DFT results

Ba2ScAsS5O [I4mm] by GGA-PBEsol (remark: doubtful: the cell and its end members may not have kept one structure) -> enthalpy of mixing ΔH$_{mix}$ from the Fm$\bar{3}$m end members Ba$_2$ScAsO$_6$ and Ba$_2$ScAsS$_6$ 33.80 meV/atom
ScBa$_2$AsS$_3$O$_3$ [Fmm2] by SCAN (remark: doubtful: it includes the strain energy of another functional's geometry) -> enthalpy of mixing ΔH$_{mix}$ from the Fm$\bar{3}$m end members Ba$_2$ScAsO$_6$ and Ba$_2$ScAsS$_6$ 164.3 meV/atom
ScBa$_2$AsS$_2$O$_4$ [I4/mmm] by r²SCAN (remark: doubtful: the cell and its end members may not have kept one structure) -> enthalpy of mixing ΔH$_{mix}$ from the Fm$\bar{3}$m end members Ba$_2$ScAsO$_6$ and Ba$_2$ScAsS$_6$ 261.5 meV/atom